Calculated properties

When NiSb₂O₆ in P4₂/mnm (temperature: 300) is calculated with r2SCAN+U (remark: without scattering by spins), the largest principal value of the r2SCAN+U BTE lattice thermal conductivity tensor at room temperature is 35.17 W/m-K, the directionally averaged isotopically pure lattice thermal conductivity κ_lat at room temperature from the Boltzmann transport equation with r²SCAN+U is 31.64 W/m-K, the lattice thermal conductivity along the a axis at room temperature from the Boltzmann transport equation with r2SCAN+U is 28.90 W/m-K, the b-axis lattice thermal conductivity κl at room temperature from Boltzmann transport theory at the r²SCAN+U level is 28.90 W/m-K and the r²SCAN+U Boltzmann transport lattice thermal conductivity κ_lat along [001] at room temperature is 35.17 W/m-K.

When Sc₂ZrN₃ in Immm is calculated with r2SCAN+rVV10, the atomic volume is 11.5 Å3/atom.